With a hydrogen-like model (on r²SCAN+rVV10's band mass), we obtain for a magnesium-on-gallium substitution (MgGa) in AgGaTeS (#9) (remark: a hydrogen-like estimate) a defect's acceptor level, above the valence-band top of 0.04 eV and a defect's deepest level, from the nearer band edge of 0.04 eV.
With vdW-DF-cx, we obtain for NbTe3 (#11) a net magnetic moment of 0.00 μB per atom.